the gas-phase protolysis In(CH3)2F + HF → In(CH3)F2 + CH4 | CCSD(T)//ωB97X-D3(BJ) | 298 K reaction enthalpy -73.6 kJ mol⁻¹
perovskite SrHfO3 with 1 Cd for Sr in 8 formula units, stress-free, space group P-4m2 | GGA-PBEsol (remark: not checked against measurements) | calculated band gap 4.0 eV
4H-silicon carbide, complex of a Ti dopant on a Si site and a native C interstitial, 4H polytype, charge +1, spin 1/2, on the quasi-cubic site of Si, about Cs symmetry, nucleus: C with 1 C at 1.29 Å, 2 Si at 1.89 Å and 1 Ti at 2.31 Å, with the most spin | HSE06 (remark: this charge is never the stable one) | ¹³C isotropic hyperfine parameter a_iso 31.7 MHz | ¹³C anisotropic hyperfine parameter b (A∥ = a + 2b) 27.9 MHz | atomic spin population (Voronoi partitioning) 0.299 electrons | spin-up minus spin-down s occupation in the atom's PAW sphere 0.009 electrons | local p-channel spin population (PAW-sphere projection) 0.148 electrons
substitutional Si on the C site near the Al2O3/4H-SiC(0001) interface, Al2O3/4H-SiC(000-1) (C face) interface 2, site in the 4H-SiC 5.8 Å from the interface, 4 Si neighbours | HSE06 (remark: one site in one model; this method missed its lab check) | defect effective U parameter centered on charge state +1 0.56 eV
amorphous oxide of In and Ga in the atomic ratio 3:1, O atom (bonded to 1 In and 2 Ga at 1.84 to 2.12 Å), defect-free, melt-quenched sample 5 | r2SCAN with semicore states (remark: such values missed their lab check; a learned potential made the glass) | C_Q(¹⁷O) 5.41 MHz
β-Si3N4(0001) functionalized with NH2 at 6.0/nm² and NH at 6.0/nm², band of the scissor of NH2 bonded to Hf (mixed with the scissor of NH2 bonded to Hf and Si; 2 modes per cell) at the reacting site after the step N-HfCl(NH2)2* + NH3 → N-Hf(NH2)3* + HCl (earlier: HfCl4 binds at N-H and loses Cl as HCl, then NH3 replaces the grafted group's Cl with NH2, releasing HCl (twice)), cell covering 1.5 square nanometres | rev-vdW-DF2 (remark: such values missed their lab check in r2SCAN+rVV10; the product may have lower forms) | harmonic freq. (intensity-weighted avg.) 1494 cm⁻¹
ZrN (space group Fm-3m), S migration by the interstitial mechanism, at rest S takes a site of N and pushes that atom out, at the highest saddle for diffusion in three dimensions, S next to 4 N and 4 Zr, host N displaced off the lattice sites | r²SCAN | S Bader charge -1.04 e | S Bader volume 14.9 Å^3
α-quartz silica, complex of a S dopant on an O site and a Zr dopant on a Si site, global-minimum configuration found for each charge state | DD-r2SCAN (remark: depends on the cell's size; not checked against measurements) | defect relaxation volume in charge state +2 at EF = E_VBM 16.5 Å^3 | charge-state +2 relaxation volume, Fermi level pinned to the conduction band edge 57.9 Å^3 | slope of defect formation energy vs. (001) biaxial tensile strain, charge state +2, Fermi level at VBM -115 meV/% | lowest slope of formation energy vs. tensile strain among defect orientations, uniaxial stress along [100], charge +2, Fermi level at the valence band maximum -182 meV/% | strain coefficient of the formation energy (tension positive) for uniaxial loading along [100] with free lateral relaxation, most positive over orientations, charge +2, Fermi level at EV 38 meV/%
clean Ta(110), ordered monolayer of the amine C6H7N (R-NH2 → RNH2*, R = phenyl), 5.21 molecules/nm², 2 per cell | optB88-vdW on rev-vdW-DF2 geometries (remark: not checked against measurements; not every molecule is bonded to the surface) | per-molecule reaction energy ΔEr (from the uncoated surface and gaseous reactant, ΔEr < 0 favorable) -0.95 eV
bond-breaking step that turns adsorbed CHCCHCHCHC into adsorbed CCHCHCHCC plus hydrogen adatom on Al/Ru-terminated RuAl(110) | RPBE//rev-vdW-DF2 | activation energy from the adsorbed reactant 0.76 eV
diamond-cubic Ge (space group Fd-3m), C on Ge's site next to N on Ge's site, at the measured lattice, charge 0, spin 1/2, about C3v symmetry, nucleus: N with 3 Ge at 1.94 to 1.95 Å, part of the defect, 3.61 Å from the atom with the most spin | HSE06 | local p-channel spin population (PAW-sphere projection) 0.004 electrons
ZrB2 (space group P6/mmm), cleavage on the (10-11) plane, AlB2-type structure, cut between atomic planes 1.45 Å apart, with B outermost on both sides | r²SCAN (remark: not checked against measurements) | relaxed W_sep (1×1 cell, total for the two surfaces) 5.89 J m-2 | unrelaxed cleavage energy (total for both faces) 6.34 J m-2 | theoretical cohesive strength for rigid-block separation 47.9 GPa | crack opening at the maximum of the traction–separation curve 0.53 angstrom | unrelaxed work of separation per bond broken 0.80 eV
reaction Ru(cymene)(chd)* → Ru(chd)* + cymene* on Ru(10-15) precovered with 0.6 cymene per nm², 1.69 nm² cell, chd: 1,3-cyclohexadiene, cymene: p-cymene | rev-vdW-DF2 (remark: this method missed its lab check on clean surfaces' barriers; the barrier may be far too high, as the path may not begin at the reactant's lowest pose; the search may have missed a lower arrangement of the layer; the clean surface was searched harder than the layer) | transition-state energy relative to that on the clean surface, both referenced to the gas phase 0.66 eV
polar Pca2₁ phase of ZrO2 with 6.25 cat.% Mg and 6.25 cat.% W, zero pressure, single Zr28Mg2W2O64 SQS realization, uniform (no nucleation or domain walls) switching through the tetragonal phase | LDA (remark: the same calculation in r2SCAN+rVV10 missed its lab check; real films switch at far lower fields) | intrinsic coercive field from the maximum slope of the switching path, forward 9.0 MV/cm | Ec (intrinsic, max. path slope, backward) 9.6 MV/cm
F⁻ cleavage of Si-C in SiF3-CH2Cl(aq), a cluster model of a low-κ film as made or after plasma, with 3 extra explicit water molecules and 1 M etchant, via an associative route | ωB97M-V/SMD//B3LYP-D4 (remark: this method missed its lab check; no saddle was found, so a constrained structure stands in for it) | relative Gibbs energy of TS1 (Si-F formation, 25 °C, separated reactants taken as zero) 29.3 kJ mol⁻¹
carbon (C) (space group Fd-3m), substitutional Os dopant, charge +1, spin 1/2, about D2d symmetry, nucleus: C with 3 C at 1.51 to 1.52 Å and 1 Os at 1.83 Å, 1.83 Å from the atom with the most spin, mean of 4 alike | r2SCAN on HSE06 geometries (remark: another electronic state than HSE06's) | atomic spin population (Voronoi partitioning) 0.015 electrons
amorphous In2O3, O atom (bonded to 4 In; 3.18 Å from the defect) at interstitial H (charge +1; as a hydroxyl; nearest metals In at 2.6 Å, In at 2.6 Å, In at 2.6 Å, In at 2.7 Å and In at 2.8 Å) | r²SCAN (remark: such values missed their lab check; a learned potential made the glass) | C_Q(¹⁷O) 1.35 MHz | electric field gradient asymmetry parameter 0.89
AlEt3 adsorbed on hydroxylated monoclinic HfO2(001), with 7.6 bridging OH per nm², intact molecule, surface coverage 0.95 nm^-2 | RPBE-D3//r2SCAN+rVV10 (remark: not checked against measurements; counts from the monomer, though the vapour can be largely dimers) | adsorption energy (negative if bound) -1.61 eV
TiSi2 (space group Fddd), free-standing 1.07 nm thick (001) film, with a the shortest axis and c the longest, 5 atomic layers, with 5.1 Cl atoms/nm² adsorbed in an ordered layer on the top face | RPBE on rescaled r2SCAN geometries (remark: not checked against measurements) | adsorption energy per Cl atom relative to ½ Cl2 (negative = bound, no ZPE) -2.36 eV
GaP(110) slab, otherwise clean, reaction AsH3(g) + Cl* → AsH2* + HCl(g) (exchange with a surface group; the molecule's H atom bonds to the surface group's Cl atom, and the rest of the molecule stays on the surface) at a surface Ga atom, with H bonded to a neighboring P, cell area 1.25 nm² | RPBE//r2SCAN+rVV10 (remark: not checked against measurements; the barrier may be largely the molecule's release from another site) | Ea (from the adsorbed state) 1.12 eV | transition state energy ETS referenced to the non-interacting reactants 0.87 eV | reverse energy barrier from the product state before desorption -0.01 eV | maximum rise in energy from any state to a later one on the full reaction and desorption profile 1.13 eV
nickel (Ni) (space group Fm-3m), Br hopping between interstitial positions, ferromagnetic state, highest-energy saddle for three-dimensional migration, Br–Ni coordination number 4 | RPBE | Br Bader charge -0.23 e | Br Bader volume 14.4 Å^3 | local magnetic moment on Br 0.06 μ_B | total magnetic moment difference M_defect − M_perfect -2.3 μ_B
amorphous Ga-Zn oxide (Ga:Zn = 5:1), Zn atom (bonded to 3 O and 1 H; to 4 O without the defect; 1.79 Å from the defect) at an O vacancy with one H 2.2 Å away (charge -1; as H on metal; the missing O was bonded to 2 Ga and 1 Zn; the metals nearest to the vacant site are Ga at 1.6 Å, Ga at 1.7 Å, Zn at 2.4 Å, Ga at 3.0 Å and Ga at 3.1 Å) | r²SCAN (remark: such values missed their lab check; a learned potential made the glass; metals trap two of the electrons) | ⁶⁷Zn quadrupolar coupling constant C_Q -24.7 MHz | electric field gradient asymmetry parameter 0.63
initially bare monoclinic ZrO2(-111), then modified (O replaced by 2 Cl: 3.0 per nm²), recoil ejection of ZrCl from the surface, kick along the outward normal to the group ZrCl as a whole with ligands that it shared with its neighbours, which has 4 Zr-O, 1 Zr-Cl and 1 Cl-Zr bonds to the surface and whose Zr lies 2.35 Å below the highest atom, 1.33 nm² cell at 0 K | r2SCAN molecular dynamics (remark: not checked against measurements) | estimated outward kinetic energy of the ejected ZrClO2 after a recoil of 21.91 eV 0.23 eV | estimated outward kinetic energy of the ejected ZrClO2 after a recoil of 23.31 eV 1.94 eV | estimated outward kinetic energy of the ejected ZrClO2 after a recoil of 26.58 eV 4.88 eV
sapphire (alumina), complex of a Ca dopant on an Al site and a Zn dopant on an Al site, charge -1, spin 1/2, about C1 symmetry, nucleus: Al with 6 O at 1.82 to 1.97 Å, 1.97 Å from the atom with the most spin | PBEsol on HSE06 geometries (remark: the isotropic part lacks core polarization) | a_iso(²⁷Al) -12.8 MHz | axial part b of the aluminum-27 hyperfine interaction (A∥ = A_iso + 2b) 0.65 MHz